r2SCAN meta-GGA gives a 2D form of SiBiTe₃ an electron affinity (EA) of 3.85 eV.
r2SCAN meta-GGA gives the (100) surface of BaMg2Ge2 (I4/mmm) (6.9 Å film) a density of states N(E) averaged over approximately E_F ± 0.2 eV of 0.487 states/eV per atom.
HSE06 hybrid DFT gives the ordered Hf₀.₅Ti₁.₅CN(110) surface (P4mm, tetragonal) (4.4 Å film) (remark: doubtful) a work function Φ of 2.83 eV.
DFT (PBEsol) predicts that the Al₃TiZr₂(10-10) surface (P6₃/mmc, hexagonal) (14.0 Å film) has a work function Φ of 3.94 eV.
SCAN+rVV10 gives Cs5AuBr4 (I4/mmm) (remark: doubtful: it includes the strain energy of another functional's geometry) a formation energy per atom of -1.78 eV/atom.
HSE06 hybrid DFT predicts that a neutral phosphorus vacancy (V(P)) (site 4 of 4) in GaIn₂BP₄ (Pm, monoclinic) (32-atom cell, from the pure elements) (remark: doubtful: it includes the strain energy of another functional's geometry) has a defect formation energy of 1.85 eV.
DFT (PBEsol) predicts that the CdCaBaSb₂(100) surface (Cmc2₁, orthorhombic) (4.7 Å film) has an ionization energy of 4.03 eV.
SevenNet-0+D3(BJ) (machine-learned potential) predicts that LaBi2Sc3O9 (Cm) has a highest zone-center phonon frequency of the computed cell of 607.8 1/cm.
r2SCAN meta-GGA predicts that Ga₈PtNiIr₂Sr₄ (Cm, monoclinic) has a density of states N(E) averaged over approximately E_F ± 0.4 eV of 0.450 states/eV per atom and an energy of mixing ΔE_mix (reference states: Sr₂IrPtGa₄ and Sr₂IrNiGa₄, both in space group Amm2) of 1.096 meV per atom.
rVV10 predicts that the CuNiTe(001) surface (P4/nmm, tetragonal) (17.3 Å film) has a work function Φ of 4.42 eV.
r²SCAN+rVV10 gives a 2D form of MnS₅F (P1, triclinic) (1 layer) (remark: doubtful: the cells may differ in a second way, such as a distortion that only some of them made, so their differences needn't come from the stated change) a cleavage energy of 0.42 J m-2.
WC predicts that the CoVSrP₂(100) surface (I-4m2, tetragonal) (3.8 Å film) has a work function Φ of 3.84 eV.
HSE06 hybrid DFT predicts that YCo4Sn2Ge4 (I-42m) has a density of states N(E) averaged over approximately E_F ± 0.4 eV of 0.291 states/eV per atom.
r2SCAN meta-GGA predicts that the Ni₂PdCo(110) surface (P4/mmm, tetragonal) (3.6 Å film) has a total magnetic moment per atom of 1.00 μB per atom.
PET-MAD-S 1.6+D3(BJ) (machine-learned potential) gives Pt₂Hf₃Se₁₀ (C2/m, monoclinic) a formation energy per atom of -1.09 eV/atom.
HSE06 hybrid DFT predicts that a neutral carbon-on-nitrogen antisite defect (C(N)) in ordered Hf₁.₅Ti₀.₅CN (P4/mmm, tetragonal) (32-atom cell, from the pure elements) (remark: doubtful: it includes the strain energy of another functional's geometry) has a defect formation energy of 1.34 eV.